Relaxed structures from a DFT study of P on Si's site next to Ti on Si's site in SiC (P63mc); 4H polytype

They can include metastable forms, forms that only their symmetry keeps from distorting, and reference structures, such as a clean host or a free molecule. Many lattices were held, and may come from another functional. Learned potentials proposed many of the starting structures, and made any amorphous part.

A supercell with the defect (48 C, 1 P, 46 Si and 1 Ti atoms, net moment 1 μB), relaxed in r2SCAN:
96
Lattice="9.2337 5.3311 0 -9.2337 5.3311 0 0 5.3311 10.0772" pbc="T T T"
Si 1.55 2.657 0.004
Si -6.153 5.324 0.005
Si -3.066 5.337 0.004
Si -0.003 5.348 0.011
C -1.532 2.672 1.827
C 1.543 2.665 1.89
C -6.153 5.327 1.896
C -3.077 5.33 1.891
C 0.004 5.332 1.896
C 3.077 5.33 1.886
C -4.621 7.988 1.893
C -1.535 7.992 1.891
C 1.539 7.997 1.886
C 4.619 7.996 1.888
C 0.006 10.662 1.887
C 6.166 5.317 1.976
Si 0.016 1.768 2.51
Si -4.614 4.441 2.525
Si 1.545 4.443 2.522
Si 4.623 4.442 2.521
Si -1.537 4.458 2.518
Si -6.151 7.104 2.526
Si -3.077 7.11 2.523
Si 0.002 7.111 2.522
Si 3.078 7.105 2.517
Si 6.15 7.085 2.505
Si -1.536 9.773 2.528
Si 1.542 9.77 2.52
C -1.539 4.438 4.411
C 1.54 4.44 4.414
C -6.156 7.107 4.418
C -3.075 7.106 4.421
C 0.004 7.105 4.414
C 3.078 7.107 4.411
C 6.165 7.119 4.407
C -4.624 9.771 4.419
C -1.525 9.768 4.423
C 1.54 9.77 4.411
C 4.621 9.775 4.421
C -0.002 12.44 4.401
Si 0.003 5.33 5.037
Si 3.078 5.331 5.039
Si -7.695 7.998 5.038
Si -4.617 8.004 5.036
Si -1.533 8 5.031
Si 1.54 7.996 5.038
Si 4.617 7.996 5.034
Si 7.698 7.995 5.037
Si -3.075 10.662 5.025
Si 0.002 10.659 5.037
Si 3.074 10.66 5.035
Si -3.077 5.332 5.058
C 0.001 5.333 6.925
C -4.613 8.012 6.919
C -1.535 8.007 6.912
C 1.535 7.998 6.932
C 4.61 7.99 6.916
C -6.159 10.664 6.924
C -3.076 10.664 6.926
C 0.001 10.665 6.927
C 3.065 10.658 6.913
C -1.531 13.324 6.916
C 1.537 13.33 6.928
C 6.155 10.667 6.971
Si -3.068 8.885 7.538
Si -0.004 8.892 7.545
Si 4.58 11.572 7.549
Si -1.518 6.248 7.559
Si 1.542 6.221 7.559
Si -6.157 8.892 7.556
Si 3.078 8.888 7.552
Si 6.157 8.854 7.561
Si -4.621 11.547 7.555
Si -1.537 11.552 7.558
Si 1.535 11.554 7.558
Si -0.007 14.223 7.555
C -1.401 6.387 9.426
C 6.144 8.702 9.402
C 3.068 8.885 9.449
C 4.472 11.626 9.384
C 1.563 6.223 9.455
C -6.158 8.9 9.452
C -3.02 8.86 9.468
C -0.023 8.898 9.476
C -4.625 11.507 9.452
C -1.527 11.529 9.455
C 1.509 11.554 9.452
C -0.014 14.237 9.451
Ti 6.147 10.64 9.982
Si 0.022 5.355 10.076
P -1.503 8.022 10.066
Si 3.056 10.672 10.07
Si -4.63 13.287 10.074
Si -1.542 13.307 10.07
Si 1.535 13.334 10.072
Si 4.602 13.321 10.076

A supercell with the defect (48 C, 1 P, 46 Si and 1 Ti atoms, net moment 1 μB), relaxed in HSE06:
96
Lattice="9.2337 5.3311 0 -9.2337 5.3311 0 0 5.3311 10.0772" pbc="T T T"
Si 0.024 0.027 0.001
Si 1.549 2.659 0.004
Si -6.155 5.323 0.005
Si -3.067 5.336 0.004
Si -0.004 5.349 0.012
C -1.532 2.672 1.824
C 1.543 2.666 1.89
C -6.153 5.327 1.897
C -3.077 5.33 1.891
C 0.004 5.332 1.897
C 3.078 5.331 1.886
C -4.621 7.989 1.893
C -1.535 7.992 1.893
C 1.539 7.997 1.886
C 4.619 7.996 1.888
C 0.006 10.662 1.889
C 6.167 5.316 1.981
Si 0.015 1.768 2.51
Si -4.614 4.44 2.526
Si 1.546 4.444 2.522
Si 4.626 4.446 2.521
Si -1.537 4.457 2.518
Si -6.151 7.104 2.526
Si -3.077 7.11 2.524
Si 0.002 7.111 2.523
Si 3.078 7.104 2.516
Si 6.149 7.082 2.506
Si -1.538 9.775 2.531
Si 1.542 9.77 2.52
C -1.538 4.438 4.412
C 1.54 4.44 4.414
C -6.157 7.106 4.418
C -3.076 7.105 4.422
C 0.004 7.105 4.415
C 3.078 7.107 4.41
C 6.165 7.12 4.408
C -4.625 9.771 4.42
C -1.523 9.767 4.425
C 1.54 9.77 4.411
C 4.622 9.775 4.422
C -0.002 12.44 4.401
Si 0.004 5.33 5.036
Si 3.079 5.33 5.038
Si -7.695 7.997 5.038
Si -4.618 8.004 5.037
Si -1.533 8 5.03
Si 1.54 7.996 5.038
Si 4.617 7.995 5.033
Si 7.698 7.995 5.037
Si -3.074 10.662 5.023
Si 0.003 10.659 5.037
Si 3.074 10.66 5.034
Si -3.076 5.331 5.06
C 0.002 5.334 6.924
C -4.614 8.012 6.919
C -1.535 8.01 6.91
C 1.534 7.998 6.933
C 4.608 7.989 6.914
C -6.16 10.665 6.924
C -3.077 10.665 6.926
C 0.002 10.666 6.928
C 3.066 10.658 6.912
C -1.53 13.324 6.916
C 1.536 13.33 6.928
C 6.158 10.666 6.975
Si -3.069 8.886 7.539
Si -0.005 8.892 7.545
Si 1.542 6.221 7.56
Si -1.514 6.253 7.556
Si 6.154 8.849 7.559
Si -6.158 8.892 7.556
Si 3.078 8.888 7.553
Si -4.621 11.547 7.556
Si -1.538 11.552 7.558
Si 1.536 11.554 7.558
Si 4.579 11.573 7.55
Si -0.006 14.223 7.556
C -1.393 6.397 9.422
C 6.141 8.69 9.399
C 3.068 8.886 9.449
C 4.471 11.63 9.384
C 1.564 6.224 9.455
C -6.161 8.901 9.452
C -3.018 8.859 9.469
C -0.026 8.899 9.477
C -4.628 11.504 9.453
C -1.527 11.528 9.455
C 1.508 11.553 9.453
C -0.018 14.239 9.452
Ti 6.159 10.631 9.969
P -1.501 8.024 10.065
Si 3.06 10.677 10.07
Si -4.63 13.284 10.073
Si -1.544 13.302 10.072
Si 1.533 13.334 10.072
Si 4.598 13.319 10.075

A supercell with the defect (48 C, 1 P, 46 Si and 1 Ti atoms, net moment 1 μB), relaxed in PBEsol:
96
Lattice="9.2337 5.3311 0 -9.2337 5.3311 0 0 5.3311 10.0772" pbc="T T T"
Si 1.547 2.652 0.006
Si -6.148 5.328 0.005
Si -3.062 5.339 0.004
Si -0.006 5.344 0.012
Si 4.616 7.996 0.002
C -1.534 2.672 1.821
C 1.541 2.664 1.89
C -6.154 5.328 1.894
C -3.079 5.331 1.89
C 0.003 5.333 1.895
C 3.073 5.328 1.889
C -4.622 7.989 1.889
C -1.536 7.991 1.887
C 1.539 7.996 1.886
C 4.615 7.999 1.889
C 0.003 10.661 1.886
C 6.153 5.321 1.985
Si 0.016 1.768 2.509
Si -4.617 4.443 2.522
Si 1.54 4.441 2.52
Si 4.608 4.432 2.529
Si -1.537 4.459 2.512
Si -6.154 7.102 2.52
Si -3.075 7.11 2.52
Si 0.002 7.109 2.519
Si 3.077 7.106 2.518
Si 6.149 7.103 2.505
Si -1.532 9.766 2.52
Si 1.543 9.771 2.519
C -1.538 4.437 4.406
C 1.54 4.44 4.413
C -6.155 7.106 4.416
C -3.075 7.108 4.416
C 0.004 7.106 4.413
C 3.079 7.107 4.412
C 6.166 7.12 4.405
C -4.625 9.771 4.421
C -1.527 9.77 4.417
C 1.54 9.771 4.411
C 4.621 9.776 4.417
C -0.003 12.44 4.401
Si -3.076 5.332 5.047
Si 0.003 5.33 5.034
Si 3.076 5.332 5.04
Si -7.693 7.997 5.036
Si -4.616 8 5.038
Si -1.533 7.999 5.03
Si 1.54 7.997 5.038
Si 4.618 7.998 5.034
Si 7.7 7.998 5.037
Si -3.075 10.664 5.023
Si 0.002 10.661 5.036
Si 3.075 10.66 5.033
C 0.001 5.33 6.923
C -4.61 8.007 6.924
C -1.535 8.003 6.915
C 1.535 7.996 6.932
C 4.614 7.992 6.919
C -6.158 10.663 6.926
C -3.076 10.664 6.923
C 0.001 10.663 6.928
C 3.069 10.656 6.915
C -1.529 13.326 6.917
C 1.541 13.327 6.926
C 6.156 10.666 6.953
Si -3.067 8.886 7.54
Si -0.004 8.889 7.548
Si 4.589 11.563 7.546
Si -1.522 6.238 7.553
Si 1.54 6.219 7.562
Si -6.154 8.889 7.557
Si 3.078 8.885 7.552
Si 6.161 8.866 7.557
Si -4.618 11.548 7.554
Si -1.538 11.554 7.56
Si 1.537 11.552 7.557
Si -0.001 14.22 7.553
C -1.422 6.358 9.431
C 6.155 8.755 9.41
C 3.065 8.879 9.449
C -4.616 11.518 9.449
C 4.485 11.61 9.397
C -0.001 14.231 9.447
C 1.56 6.218 9.456
C -6.148 8.896 9.452
C -3.018 8.862 9.468
C -0.03 8.888 9.477
C -1.528 11.538 9.455
C 1.513 11.551 9.452
Si 0.016 5.342 10.073
P -1.514 8.016 10.064
Si 3.045 10.657 10.074
Ti 6.125 10.672 10.053
Si -4.627 13.297 10.071
Si -1.535 13.323 10.068
Si 1.542 13.331 10.071

A supercell with the defect (48 C, 1 P, 46 Si and 1 Ti atoms, net moment 1 μB), relaxed in RPBE:
96
Lattice="9.2337 5.3311 0 -9.2337 5.3311 0 0 5.3311 10.0772" pbc="T T T"
Si 1.548 2.653 0.005
Si -6.149 5.328 0.004
Si -3.063 5.339 0.003
Si -0.005 5.346 0.011
Si 4.613 7.996 0
C -1.533 2.671 1.825
C 1.542 2.664 1.89
C -6.154 5.327 1.894
C -3.078 5.331 1.89
C 0.003 5.333 1.895
C 3.075 5.328 1.888
C -4.621 7.989 1.889
C -1.535 7.992 1.887
C 1.54 7.996 1.885
C 4.616 7.998 1.888
C 0.003 10.661 1.886
C 6.155 5.32 1.999
Si 0.017 1.768 2.51
Si -4.616 4.442 2.522
Si 1.541 4.441 2.52
Si 4.609 4.432 2.532
Si -1.536 4.459 2.514
Si -6.153 7.102 2.52
Si -3.075 7.11 2.52
Si 0.002 7.109 2.519
Si 3.077 7.105 2.517
Si 6.15 7.102 2.509
Si -1.531 9.766 2.526
Si 1.543 9.771 2.519
C -1.538 4.438 4.406
C 1.54 4.44 4.413
C -6.155 7.106 4.415
C -3.075 7.107 4.416
C 0.004 7.105 4.412
C 3.079 7.107 4.411
C 6.166 7.122 4.408
C -4.626 9.771 4.423
C -1.526 9.769 4.42
C 1.539 9.771 4.41
C 4.621 9.776 4.417
C -0.002 12.44 4.401
Si -3.076 5.332 5.048
Si 0.003 5.329 5.033
Si 3.075 5.332 5.041
Si -7.693 7.997 5.036
Si -4.616 8 5.037
Si -1.533 7.998 5.03
Si 1.54 7.996 5.038
Si 4.618 7.998 5.034
Si 7.7 7.998 5.037
Si -3.075 10.664 5.023
Si 0.003 10.66 5.036
Si 3.075 10.66 5.032
C 0.001 5.33 6.922
C -4.611 8.008 6.922
C -1.535 8.003 6.915
C 1.536 7.997 6.932
C 4.613 7.992 6.918
C -6.159 10.664 6.926
C -3.076 10.664 6.923
C 0.001 10.664 6.928
C 3.068 10.656 6.913
C -1.529 13.326 6.917
C 1.541 13.328 6.926
C 6.156 10.666 6.955
Si -3.067 8.886 7.539
Si -0.003 8.89 7.547
Si 4.588 11.564 7.545
Si -1.521 6.238 7.553
Si 1.54 6.219 7.562
Si -6.154 8.89 7.557
Si 3.078 8.886 7.552
Si 6.161 8.864 7.558
Si -4.619 11.548 7.554
Si -1.538 11.554 7.559
Si 1.537 11.553 7.557
Si -0.002 14.22 7.553
C -1.417 6.36 9.428
C 6.154 8.744 9.406
C 3.066 8.881 9.448
C -4.618 11.515 9.449
C 4.478 11.615 9.392
C -0.003 14.232 9.446
C 1.561 6.219 9.456
C -6.15 8.898 9.452
C -3.021 8.863 9.466
C -0.025 8.892 9.476
C -1.528 11.537 9.455
C 1.512 11.552 9.451
Si 0.017 5.344 10.072
P -1.512 8.015 10.063
Si 3.045 10.66 10.071
Ti 6.123 10.67 10.057
Si -4.627 13.295 10.07
Si -1.537 13.321 10.067
Si 1.541 13.332 10.07
